DFT results

Calculations on Al3FeSn2Y3 in P-62m with PET-OMat-S (machine-learned potential) yield an incompressibility of 71 GPa.
Calculations on Ge6S2Se3SnTe2 in Imm2 with PET-OMat-S (machine-learned potential) yield a heat of formation of -0.2 eV atom⁻¹.
With HISS, we obtain for Ag4Cu in I4/mmm a density of electronic states g(E) within roughly 0.4 eV on either side of the Fermi level of 0.218 states/eV per atom.
With PET-OMat-S (machine-learned potential), we obtain for the point defect Cr(Al) in L10 AlTi (1 in 16) a substitutional energy of 1.0 eV.
With SOGGA, we obtain for the point defect Al(In)⁰ (site 2 of 2) in AlIn6Sb7 in R3 (42-atom cell) a calculated E_gap (HOMO-LUMO) of 0.000 eV.
With HISS, we obtain for a thin film exposing the (110) face of CaCuGaLa (about 10 Å thick, with Ba for the outermost Ca) a calculated VBM–CBM gap of 0.0 eV.
With HSE06, we obtain for a (110)-oriented surface of Sr2Zn3 in Cmce (9.9 Å film) a calculated VBM–CBM gap of 0.0 eV.
Calculations on BeTe2Zn in Cm with LDA yield a calculated largest gap near E_F of 2.014 eV and a calculated E_gap (HOMO-LUMO) of 2.014 eV.
With HISS, we obtain for the (110) surface of TaPd in P4/mmm (3.9 Å film) a density of electronic states g(E) within roughly 0.2 eV on either side of the Fermi level of 0.631 states/eV per atom.
With SevenNet-0 (machine-learned potential), we obtain for CuAgZnSiS2Te2 in C2 a G_H of 13.28 GPa, an aggregate Young's modulus Y (VRH) of 36.54 GPa, a largest normal-mode wavenumber at the simulation cell's Brillouin-zone center of 396.7 1/cm, a ΔH_mix relative to Cu2ZnSiS2Te2 (Fmm2) and Ag2ZnSiS2Te2 (Fmm2) of 1.503 meV/atom, a ν (Hill average) of 0.375 and a polycrystalline longitudinal sound velocity of 3.645 km/s.
With r²SCAN+SOC, we obtain for Au2AgZn in R-3m (remark: doubtful: it includes the strain energy of another functional's geometry) a heat of formation of -0.1 eV atom⁻¹.
Calculations on a (110)-oriented surface of BInN2 in I-42d (9.5 Å film) with HSEsol (remark: doubtful: it includes the strain energy of another functional's geometry) yield a surface formation energy of 1.4 J/m2.
With r2SCAN, we obtain for a (100)-oriented surface of Li2Se4SnSr in I-42m (7.0 Å film) an ionisation energy of 6.6 eV.
Calculations on the point defect Pd(Cu) in 2H-AlCuO2 (1 in 8) with BLYP+U yield a calculated largest gap near E_F of 1.188 eV and a calculated E_gap (HOMO-LUMO) of 0.150 eV.
With r²SCAN+rVV10, we obtain for Au substituting for Ag in SrPtAgGa2 in Cmme (1 in 6) a density of electronic states g(E) within roughly 0.4 eV on either side of the Fermi level of 0.492 states/eV per atom.
Calculations on Ag4Cu4Pt in I4/mmm with PBEsol yield a calculated VBM–CBM gap of 0.0 eV.
Calculations on Ca5O6V in C2/m with r2SCAN (remark: not the ground state) yield a maximum local spin moment of 2.409 μ_B.
With r2SCAN, we obtain for Te substituting for Bi in InBi in P63mc (1 in 18) a lattice constant a of 4.784 Å, a unit-cell parameter c of 7.828 Å, an average bond length at the dopant site (4 nearest neighbors) of 2.983 Å and a volume change per atom of 0.503 %.
With PBEsol+D3(BJ), we obtain for the point defect Sb(Zn) (next to 2 Br and 2 Cl) in ordered ZnCl1.5Br0.5 in Pmm2 (1 in 8) a total spin magnetic moment of the cell of 1 μ_B and a maximum local spin moment of 0.352 μ_B.
Calculations on the point defect Si(Ge) in AlGeSc in I4/mmm (1 in 10) with PBEsol yield a density of electronic states g(E) within roughly 0.4 eV on either side of the Fermi level of 0.408 states/eV per atom.
With PBEsol, we obtain for the point defect F(O) (next to 2 Sn) in Ba3O9ScSn2 in P-3m1 (1 in 18) a substitutional energy of -2.7 eV.
Calculations on the (001) surface of Y6CoCu5 in Immm (14.4 Å film) with r²SCAN+rVV10 yield a WF of 3.3 eV.
With revPBE0, we obtain for ordered Sr0.5Ca0.5S2 in P4/nbm a calculated VBM–CBM gap of 3.1 eV.
With mBEEF, we obtain for YGa6 in P4/nbm a density of electronic states g(E) within roughly 0.4 eV on either side of the Fermi level of 0.167 states/eV per atom.
With optB88-vdW, we obtain for AgAlGaPd6 in Fmm2 a calculated VBM–CBM gap of 0.0 eV.
Calculations on the point defect F(S) (site 1 of 3) in Hf3S8Sr2 in C2/m (1 in 16) with r2SCAN yield a substitutional energy of -1.2 eV.
With rMS-RPBEl, we obtain for Al2Cu9Y3 in C2/m a density of electronic states g(E) within roughly 0.4 eV on either side of the Fermi level of 0.512 states/eV per atom.
Calculations on Na substituting for Zr in ZrIr5P in P4/mmm (1 in 4) with r2SCAN yield a lattice constant a of 3.946 Å, a unit-cell parameter c of 6.709 Å, an average bond length at the dopant site (12 nearest neighbors) of 2.785 Å and a volume change per atom of -0.647 %.
With PBEsol, we obtain for the point defect Co(As) in orthorhombic AsCu3S4 (1 in 4) a density of electronic states g(E) within roughly 0.4 eV on either side of the Fermi level of 0.338 states/eV per atom.
With HSE06, we obtain for O3U in P2_12_12_1 a calculated largest gap near E_F of 3.703 eV and a calculated E_gap (HOMO-LUMO) of 3.703 eV. In experiments on O3U (phase not stated), the band gap is 2.3 eV.
With PBEsol, we obtain for a neutral O vacancy (site 2 of 2) in BaBiO3 in R3 (30-atom cell) a maximum change in position of a host atom of 1.937 Å.
With r2SCAN, we obtain for Ba3SrTa2O9 in P-3m1 a G_H of 59.41 GPa, an aggregate Young's modulus Y (VRH) of 150.8 GPa, a single-crystal elastic constant C11 of 216.8 GPa, a single-crystal elastic constant C12 of 77.16 GPa, a single-crystal elastic constant C13 of 77.15 GPa and a single-crystal elastic constant C33 of 122.0 GPa.